First-principles data

formula; space group; system; theory; remark; result
InP; F-43m; interstitial H at the coherent twin boundary on (111), a rotation twin, charge +1, relative to its lowest site in the bulk on the polar fault's lower-energy side; r²SCAN (VASP); "not checked against measurements; a relaxation didn't converge; uncertain by about 0.005 eV from the potential step across the fault"; "site energy (0.2 Å from the fault's middle towards the cation face, beside 1 P) -0.014 eV; site energy (1.6 Å from the fault's middle towards the cation face, beside 1 P) 0.015 eV; site energy (1.8 Å from the fault's middle towards the anion face, beside 1 P) 0.013 eV; site energy (2.7 Å from the fault's middle towards the anion face, beside 1 P) 0.261 eV; site energy (3.2 Å from the fault's middle towards the anion face, beside 1 P) 0.028 eV; site energy (3.6 Å from the fault's middle towards the cation face, beside 1 P) -0.033 eV"
Ge (germanium); Fd-3m; Au interstitial at the (111) intrinsic stacking fault, +1 charge state, referenced to its preferred site in the bulk; r²SCAN (VASP); not checked against measurements; site energy (4.6 Å from the fault's middle, beside 10 Ge) 0.228 eV
Au (gold); Fm-3m; F interstitial at the (111) intrinsic stacking fault, ΔE = E(site) − E(most stable bulk site); PBEsol on rescaled r²SCAN geometries (VASP); not checked against measurements; site energy (0.0 Å from the fault's middle, beside 6 Au) 0.002 eV
Al (aluminum); Fm-3m; Cu impurity on the (111) surface, unreconstructed vicinal (332) surface, close-packed B-type steps (triangular microfacet), terrace width 13.1 Å, one Cu per 8.5 Å of step length, relative to Cu substituting for a surface Al atom at the terrace center; PBEsol; not checked against measurements; "site energy (in place of a step-edge Al atom) -0.17 eV; site energy (in place of a top-layer Al atom at the step's foot) 0.08 eV; site energy (attached to the step as an adatom, with the extra Al atom at the bulk's energy) 0.08 eV; site energy (as an adatom on the terrace, with the extra Al atom at the bulk's energy) 1.02 eV"
Cu (copper); Fm-3m; Pt impurity on the (111) surface, stepped (557) surface, unreconstructed, close-packed {100}-faceted steps, 12.4 Å terraces, Pt spacing 7.6 Å along the step, referenced to substitutional Pt on a mid-terrace top-layer Cu site; RPBE on rescaled PBEsol geometries; not checked against measurements; "site energy (in place of a step-edge Cu atom) 0.24 eV; site energy (in place of a top-layer Cu atom at the step's foot) -0.02 eV; site energy (attached to the step as an adatom, with the extra Cu atom at the bulk's energy) 0.71 eV; site energy (as an adatom on the terrace, with the extra Cu atom at the bulk's energy) 1.60 eV"
InAs (indium arsenide); F-43m; In-site Mn at the (111) ISF, charge state -1, relative to its bulk site on the lower-energy side of the polar fault; PBEsol on rescaled r²SCAN geometries (VASP); "not checked against measurements; uncertain by about 0.005 eV from the potential step across the fault"; "site energy (0.4 Å from the fault's middle towards the cation face, in hexagonal stacking) 0.020 eV; site energy (3.1 Å from the fault's middle towards the anion face, in hexagonal stacking) 0.001 eV"
CdSe (cadmium selenide); P63mc; helium interstitial at the I2 intrinsic stacking fault on the (0001) plane, 0 charge state, referenced to its preferred site in the bulk; HSE06 on r²SCAN geometries (VASP); not checked against measurements; site energy (1.3 Å from the fault's middle towards the cation face, beside 4 Cd) 0.120 eV